Calculated properties

[PBEsol on HSE06 geometries] SiO2 film on the Si(001) substrate in model 3, regular Si-Si bond with added NH (charge 0; 1.2 Å into the Si from the interface; nearest its centre are N at 0.2 Å, H at 1.1 Å and Si at 1.6 Å) in a stack (remark: atoms' shifts narrowly missed their lab check; one small model of the interface): defect-induced Si 2p core-level binding energy shift (initial-state approximation, single atom at 1.6 Å from the defect centre, lower-valued of 2 groups there) = -0.07 eV, defect-induced initial-state Si 2p binding-energy shift for one atom 1.6 Å from the defect center (higher-valued of 2 site types at that distance) = 0.20 eV, initial-state contribution to the defect-induced O 1s binding-energy shift of an atom 2.5 Å from the defect's center = 0.13 eV, initial-state contribution to the defect-induced O 1s binding-energy shift of an atom 2.6 Å from the defect's center = -0.06 eV, initial-state contribution to the defect-induced O 1s binding-energy shift of an atom 2.7 Å from the defect's center = -0.02 eV, initial-state contribution to the defect-induced O 1s binding-energy shift of an atom 2.9 Å from the defect's center = 0.14 eV
[one-shot HSE06 on r2SCAN+rVV10 orbitals and geometries] freestanding ZrO2 membrane with (001) faces and 3 cation layers, derived from the polar oIII polymorph (Pca2_1), polar axis along c, 1×2 supercell, 1 O²⁻ transferred from the negative to the positive surface per 53 Å² (remark: not checked against measurements; the bare film is only metastable; it may have no barrier to the lower form; only metastable): energy change ΔE on adding charges to the faces of the bare film, per pair (negative if exothermic) = -2.072 eV, IE shift vs. bare film (from bulk E_v, avg. of both faces) = 0.57 eV
[r²SCAN] BP in F-43m, Mn substituting for B at the B core of a 30° Shockley partial, Burgers vector 1/6⟨112⟩, line along ⟨110⟩, glide plane (111), core structure: glide set, with its core atoms paired along the line, one defect per 12.8 Å of line (remark: not checked against measurements): (+1/0) transition level above the bulk valence band maximum for the defect at the dislocation core = 0.72 eV, +1/0 charge-state transition energy in the bulk crystal, away from the dislocation, referenced to the bulk valence band edge = 0.31 eV, 0/-1 charge-state transition energy in the bulk crystal, away from the dislocation, referenced to the bulk valence band edge = 0.86 eV
[LC-ωPBE-D3(BJ)/SMD//B3LYP-D4] aqueous cleavage of the Si-Si bond of SiH(OH)-Si on an edge of a ten-atom cage cut from silicon and capped with H, as on a (100) face (a cluster model of silicon) by acid hydrolysis with H3O⁺, 3 extra explicit H2O, [etchant] = 1 M, direct route, no adduct (remark: this method missed its lab check; probably too high, as the hydronium must stay beside the bond): ΔG(separated reactants → reactant complex) at 25 °C = 28.5 kJ mol⁻¹, free energy of the first transition state (Si–O bond formation, Si–Si bond breaking and hydrogen transfer) with respect to the isolated reactants at 25 °C = 152.0 kJ mol⁻¹, G_rel of the intermediate after bond scission and attachment of a new group to the center (25 °C, reference: separated reactants) = 147.3 kJ mol⁻¹, relative Gibbs energy of the post-reaction complex (25 °C, separated reactants as zero) = -17.8 kJ mol⁻¹
[r2SCAN+rVV10] layered hexagonal (held flat) AlN with Mg on 8.33% of the cation sites and V on 4.17% of the cation sites, stress-free, one quasi-random Al42Mg4V2N48 cell (remark: not checked against measurements): cell parameter a = 3.311 Å, c = 4.156 Å
[r²SCAN] additional O atom in a-Ti38B25N37, model-averaged, top saddle of the lowest-energy percolating diffusion path (remark: a learned potential made the glass): closest host-atom distance from O = 1.57 Å, coordination number of O = 3.7
[HSE] 4H-SiC, mercury dopant on a silicon site, 4H polytype, charge +1, spin 3/2, on the hexagonal site of Si, about C3v symmetry, nucleus: C with 3 Si at 1.86 Å and 1 Hg at 2.19 Å, with the most spin, mean of 4 alike: ¹³C isotropic hyperfine parameter a_iso = 10.0 MHz, ¹³C anisotropic hyperfine parameter b (A∥ = a + 2b) = 12.6 MHz, Voronoi atomic spin population ρ = 0.440 electrons, s-projected spin magnetization within the atom's PAW sphere = 0.012 electrons, p-projected spin magnetization within the atom's PAW sphere = 0.238 electrons
[GGA-PBEsol] α-cristobalite SiO2(101) slab bearing 4.9 single silanols (≡Si-OH) per square nanometer of surface, band of the antisymmetric Al-Cl stretch of Cl bonded to Al (mixed with the Al-O stretch of OH bonded to Al and Si; one mode per cell) at the reacting site after the step O-SiMe3* + AlCl3 → O-AlCl2* + SiMe3Cl (earlier: SiMe3(NMe2) binds at O-H and loses NMe2 as HNMe2), computational cell 1.6 nm² in area (remark: such values missed their lab check in r2SCAN+rVV10; the product may have lower forms; less sure, as it couples to atoms that were held): ω_harm = 537 cm^-1
[RPBE//r2SCAN+rVV10] m-HfO2(-111) surface with mixed hydroxylation, 2.3 bridging and 2.3 terminal OH per nm², reaction O-H* + HfCl4 → O-HfCl3* + HCl (first ligand exchange), slab model with a 1.31 nm² lateral cell (remark: r2SCAN+rVV10 missed its lab check on barriers): overall reaction barrier, maximum energy rise from any state to a subsequent state, including product desorption = 0.94 eV
[HSE06 ΔSCF] a-ZrO2/a-Al2O3 stack, O atom (bonded to 4 Zr at 2.13 to 2.27 Å; 2.3 Å from the defect's centre; 4.2 Å into the amorphous ZrO2 from the interface) at an O vacancy (charge 0; 5.5 Å into the amorphous ZrO2 from the interface) in a stack (remark: atoms' shifts narrowly missed their lab check; one small model of the interface): O 1s chemical shift from the average binding energy in the bulk-like region of the amorphous ZrO2 in the absence of the defect = 0.20 eV
[HSE] tetragonal perovskite BaTiO3, calcium dopant on a barium site, each chemical potential set to the energy per atom of the pure element (remark: the perfect host is probably unstable at 0 K; not checked against measurements): defect formation energy with E_F halfway between the VBM and CBM = 0.18 eV, favoured charge state with the Fermi energy at the middle of the band gap = 0.00 e, ΔE_f(q = +2) with the Fermi energy at the VBM = -1.03 eV, ΔE_f(q = 0) with the Fermi energy at the VBM = 0.18 eV
[LAK on r2SCAN geometries] In-Zn-O in the amorphous phase (In:Zn at. ratio 1:1), In atom (bonded to 6 O; 2.95 Å from the defect) at interstitial H (charge +1; as a hydroxyl; nearest metals Zn at 2.5 Å, Zn at 2.5 Å, In at 2.7 Å, In at 3.0 Å and In at 3.0 Å) (remark: such values missed their lab check, which had only other elements; a learned potential made the glass): ¹¹⁵In quadrupole coupling C_Q (eQV_zz/h) = -175 MHz